Calculated properties

ordered Sn0.0625Ge0.0625Si0.875 (Amm2) was studied in TPSS (remark: doubtful: it includes the strain energy of another functional's geometry), where its ΔH_mix relative to GeSi7 (Pmm2) and SnSi7 (Pmm2) equals 3.398 meV atom⁻¹.